DFT results

Compound, Symmetry, Case, Method, Result
MnFeSi₅, Pm, -, r²SCAN, density 4.54 g/cm³; energy above competing phases 71 meV/atom; cohesive energy 4.61 eV/atom; states at Fermi level 0.30 per eV per atom
FrWCl₇, P1, -, r²SCAN, density 3.56 g/cm³; energy above competing phases 47 meV/atom
Cu₃ZnO₄, P4̄m2, -, "PET-OMat, harmonic, on a structure that the potential relaxed and DFT didn't", "lowest optical phonon at Γ (negative if imaginary) by a learned potential 5 cm⁻¹; highest phonon at Γ without the LO shift by a learned potential 603 cm⁻¹; lowest phonon among the waves that double the cell (negative if imaginary) by a learned potential 2 cm⁻¹; most imaginary phonon (negative, or 0 if there is none) by a learned potential 0 cm⁻¹; top of the phonon spectrum by a learned potential 603 cm⁻¹; mean phonon frequency by a learned potential 295 cm⁻¹"
FeInO₃, R3m, -, r2SCAN+U, energy of formation -1.80 eV per atom
CaCu₂AuTc₄O₁₂, Immm, -, r2SCAN+U, energy of formation -1.57 eV per atom
Li6MnV2O6, P-3m1, -, r2SCAN+U, bulk modulus 121 GPa
Sc₂Ge₂SeF₁₃, P1̄, -, HSE06, calculated band gap 3.04 eV
C5H4, P21/m, (101) surface, r2SCAN+rVV10, surface energy 0.19 J/m²